Calculated properties

According to HSE06, monoclinic Hf4Zr2CN5 (C2/m, monoclinic) has a DOS within ~0.4 eV of EF of 0.245 states/eV per atom. According to LDA, monoclinic ZrTi2Sn2Se10 (C2/m, monoclinic) (remark: doubtful: it includes the strain energy of another functional's geometry) has a ΔHf of -0.8 eV/atom. According to r²SCAN, the (001) surface of orthorhombic Nb6Mo5Al (Immm, orthorhombic) (6.8 Å thin film) has a surface energy γ of 2.9 J/m². According to HSE06, the (11-20) surface of hexagonal LaSF (P-6m2, hexagonal) (16.4 Å thin film) has a mean nearest-neighbor separation of 2.554 Å, a vertical distance between the film's topmost and bottommost nuclei of 14.71 Å and a shortest interatomic distance of 2.281 Å. At the LDA level, the (110) surface of tetragonal VNi2Al (P4/mmm, tetragonal) (3.7 Å thin film) (remark: doubtful: it includes the strain energy of another functional's geometry) shows a surface energy γ of 2.5 J/m². At the MS-PBEl level, Ga5N2As3 (C2) shows a theoretical maximum bandgap in the neighbourhood of the Fermi energy of 0.354 eV and a theoretical energy separation between the highest filled and lowest empty states of 0.354 eV. According to HSE06+D3(BJ), orthorhombic NbGeTe4 (Cmc21, orthorhombic) has a theoretical E_gap of 0.0 eV. According to MACE-MPA-0 (machine-learned potential), the (11-20) surface of rhombohedral Mn3Fe2Co2 (R-3m, rhombohedral) (6.1 Å thin film) has a surface energy γ of 2.7 J/m².